1. NbSi3C2Ge2 in Cm: DFT-PBE crystal density 4.882 g cm⁻³, mean NN distance 2.061 angstrom, lattice parameter along the a axis 15.97 angstrom, length of lattice vector b 3.007 angstrom, c-axis lattice parameter 5.173 angstrom, β angle of the conventional unit cell 108.4 °
2. ordered Ba0.25Ca0.75O in C2/m, No. 12, (010) in-plane biaxial strain of -2.25%: HSE06@PBE calculated electronic band gap 4.64 eV
3. AlBiFe2O6 in R3, No. 146: revTPSS (remark: doubtful: it includes the strain energy of another functional's geometry) E_form -1.61 eV atom⁻¹
4. ordered NaCl0.8Br0.2 in R-3m, No. 166, (0001) in-plane biaxial strain of -2.4%: DFT (LDA) hole effective mass (harmonic mean over directions) 0.980 mₑ, elastic strain energy 4.019 meV per atom, average in-plane stress (tensile positive) -1.312 GPa
5. VTiCN in P4/mmm, No. 123, +2% strain applied along the [001] axis: DFT (LDA) average DOS within approximately ±0.2 eV of the Fermi level 0.525 states/eV per atom, Fermi-surface average of v_F 4.959 10⁵ m/s, uniaxial tensile stress (negative in compression) 12.18 GPa
6. InGaZnO4 in R3m, +1.6% uniaxial strain along [11-20]: DFT-PBE calculated electronic band gap 1.05 eV; vs expt.: unstrained InGaZnO4 (R-3m): band gap 3.5 eV (single crystal)
7. PbCuTiO4 in I4mm, No. 107: SevenNet-0 (machine-learned potential) E_form -1.55 eV atom⁻¹
8. ordered Zr0.25Hf0.75Si in Pm, No. 6: DFT-PBE E_form -0.85 eV atom⁻¹
9. MgCu7S6Se2 in P3m1, No. 156: DFT-r2SCAN volume 18.6 A^3/atom
10. Cd2SbTaAs4 in Pmm2, No. 25: DFT-PBEsol (remark: without LO-TO splitting) highest optical phonon frequency at Γ 270 cm^-1
11. MnCr2CoB2 in Cm, No. 8: DFT-PBEsol average DOS within approximately ±0.2 eV of the Fermi level 0.651 states/eV per atom
12. NaGdSSe in R3m, No. 160, (0001) in-plane biaxial strain of +3%: DFT-PBEsol net spin moment 1.75 μ_B/atom
13. cadmium gallate in R3m, No. 160: DFT-PBEsol (remark: doubtful: the cell is unstable against strain in DFT) elastic stiffness coefficient c11 -399.7 GPa, elastic stiffness coefficient c12 686.2 GPa, elastic stiffness coefficient c13 69.82 GPa, elastic stiffness coefficient c33 232.9 GPa, elastic stiffness coefficient c44 -134.1 GPa
14. ordered RuGe0.75Sn0.25 in R3, No. 146, (0001) in-plane biaxial strain of +1.6%: vdW-DF-cx elastic strain energy 7.572 meV per atom, average in-plane stress (tensile positive) 4.897 GPa
15. TaVO4 in P2_1/c, No. 14: RPBE calculated electronic band gap 0.00 eV
16. ordered Hf0.8Zr0.2N in I4/mmm, No. 139, (001) in-plane biaxial strain of -1%: DFT (LDA) volume 11.0 A^3/atom
17. Hg2Cd2S3Se in P3m1: PET-OMAD-S (machine-learned potential) compression modulus 56 GPa
18. ilmenite-type cadmium metastannate, (0001) in-plane biaxial strain of -1%: MACE-MPA-0 (machine-learned potential) volume 13.4 A^3/atom
19. CsCl-type PdMn, (110) in-plane biaxial strain of +1.5%: SevenNet-0 (machine-learned potential) elastic strain energy 4.375 meV per atom, average in-plane stress (tensile positive) 2.983 GPa
20. Ge5C7 in P3m1, No. 156, under 4 GPa: GFN1-xTB (tight binding) volume 11.2 A^3/atom
21. ZnHfP2 in R3m, at 4 GPa: DFT-PBE lowest optical phonon frequency at Γ (imaginary shown as negative) 38.89 cm^-1
22. MgSr2TeO6 in P4/mmm, No. 123, under 6 GPa: HSE03 calculated lowest direct bandgap 0.632 eV
23. W3S4Se2, ultrathin sheet: HSE06@PBE (remark: doubtful) ionization potential (IP) 5.41 eV
24. SnSi3Ge4 in P-43m, -2.25% biaxial strain in the (111) plane: DFT-PBEsol lattice parameter along the a axis 5.623 angstrom, crystal density 4.613 g cm⁻³, mean NN distance 2.410 angstrom, minimum distance from Ge to its nearest neighbors 2.389 angstrom, longest Ge bond length in the first coordination shell 2.562 angstrom